Simulation summary

According to PBE0, a neutral O vacancy (4-fold site) in Sr2Sc2O5 [C2/m] (36-atom cell) has a theoretical widest gap near the Fermi level of 3.360 eV and a theoretical gap between filled and empty levels of 2.389 eV.
According to r2SCAN, Rb2Li4Ac2BiSb3 [Cm, monoclinic] has a bulk modulus of 25 GPa.
According to PBEsol, Pb7SSe2Te4 [P1, triclinic] has a lattice constant a of 4.437 Å, a lattice constant b of 9.914 Å and a lattice constant c of 10.81 Å.
At the r2SCAN level, Li2V2Os2SnPb [P-4m2] shows an energy of mixing from LiVOsSn and LiVOsPb in the F-43m structure of -0.362 meV/atom.
According to PBEsol, a (001)-oriented surface of Na4SnSe4 [P-421c, tetragonal] (t_film = 10.9 Å) has a surface energy of 0.33 J/m².
According to r2SCAN, Mn substituting for Fe in Sr2FeAsO6 [I4/m] (1 in 4) (remark: not the ground state) has a net spin moment of the cell of 19 μB and a largest spin moment on one atom of 4.005 μB.
According to HSE06, IrCoAl2 [P4/mmm] has a density of states within about 0.2 eV of the Fermi level of 0.195 states/eV per atom, a spin polarisation near the Fermi level of 22.91 % and a largest spin moment on one atom of 0.911 μB.
According to HISS, the (100) surface of MgLaNO [Pca21] (11.4 Å film) has a theoretical smallest direct gap of 2.950 eV.
According to HSE06, a (001)-oriented surface of Na2ThAg2Se4 [C2/m, monoclinic] (t_film = 20.8 Å) has a theoretical smallest direct gap of 2.070 eV.
At the WC level, the (11-20) surface of TiCrC [R3m] (8.9 Å film) (remark: doubtful: it includes the strain energy of another functional's geometry) shows a surface energy of 3.05 J/m².
At the r²SCAN+SOC level, the (100) surface of Zn2InAl2 [I4/mmm] (5.9 Å film) shows a density of states within about 0.2 eV of the Fermi level of 0.441 states/eV per atom.
According to HSE12, a (11-20)-oriented surface of BaAg2 [P6/mmm, hexagonal] (t_film = 12.0 Å) has a work function of 2.82 eV.
According to LDA, SrZn4O5 [C2/m, monoclinic] (remark: doubtful: it includes the strain energy of another functional's geometry) has an energy of formation of -1.96 eV per atom.
According to r2SCAN, Ti3Ge2 [P4/mbm, tetragonal] has a density of states within about 0.2 eV of the Fermi level of 0.773 states/eV per atom.
According to rev-vdW-DF2, Ta4Nb3 [P6/mmm, hexagonal] (remark: doubtful: it includes the strain energy of another functional's geometry) has an energy of formation of 0.17 eV per atom.
At the HSE06 level, a neutral cesium antisite on the rubidium site in CsRbPtC2 [P3m1, trigonal] (30-atom cell, μ_i = μ_i(pure element)) (remark: doubtful: it includes the strain energy of another functional's geometry) shows a defect formation energy of -0.03 eV.